Task: estimate the PBEsol on HSE06 geometries result for the complex formed by a Ga atom occupying a Si lattice site and a Mg atom occupying a Si lattice site in 4H-silicon carbide (4H polytype, Si(h) and Si(k) sites, q = 0, S = 3/2, symmetry ~Cs) (remark: such values missed their lab check; not corrected for spin contamination; values under 150 MHz may be the supercell's).
Answer: ZFS parameter D (spin-spin only) -258 MHz and magnitude of the spin-spin contribution to the fine-structure parameter E 19 MHz